- methylated amorphous SiO2 (a model of SiOCH), with 2.8 Si-CH3 and 1.4 OH per nm², reaction Ru(tmm)(CO)3 → Ru(tmm)(CO)2* + CO (Ru(tmm)(CO)3 = tricarbonyl(trimethylenemethane)ruthenium) at a full inhibitor layer of HCOOH (bound by HCOOH + OH* → CHO2* + H2O; 1.4 per nm²), less one molecule per cell,, 1.45 nm² cell, gas at 10 Pa: transition-state theory on r²SCAN+rVV10 (remark: not checked against measurements; an unconfirmed saddle; one patch of a glass that a learned potential made; the slab may have a lower form; with estimated vibrations) Arrhenius parameter Ea for the rate constant from the adsorbed state at 250 °C 1.78 eV, log10 of the prefactor of the reaction from the adsorbed state in s⁻¹ at 250 °C 13.1, decadic logarithm of the rate coefficient in s⁻¹ for reaction out of the adsorbed state at 250 °C -4.0, log10 of the rate constant of the reverse reaction in s⁻¹ at 250 °C 9.7, log10 of the fraction of impinging molecules that react at 250 °C -17.5
- NH2/NH-terminated amorphous Si3N4 (4.3 NH2/nm², 4.3 NH/nm²), reaction [C3H4F3S]* + MoO2Cl2 → Cl* + [C3H4F3S]MoO2Cl at a full inhibitor layer of CF3C2H4SH (bound by CF3C2H4SH + NH2* → C3H4SF3* + NH3; 3.4 per nm²), 1.16 nm² cell, gas at 10 Pa: transition-state theory on optB88-vdW//r²SCAN+rVV10 (remark: not checked against measurements; from a constrained structure, not a true saddle; its edge-sharing tetrahedra may be unusually reactive; one patch of a glass that a learned potential made; the slab has a lower form; the true top may be higher; with estimated vibrations) Arrhenius parameter Ea for the rate constant from the adsorbed state at 400 °C 0.38 eV, decadic logarithm of the rate coefficient in s⁻¹ for reaction out of the adsorbed state at 400 °C 9.5, log10 of the rate constant of the reverse reaction in s⁻¹ at 400 °C 9.1, log10 of the fraction of impinging molecules that react at 400 °C -3.2